HSE06@PBE run on gallium telluride, two-dimensional (2D) nanosheet finished: ionization energy = 5.66 eV
HSE run on CaMgAsI [Pmm2] finished: calculated band gap = 1.76 eV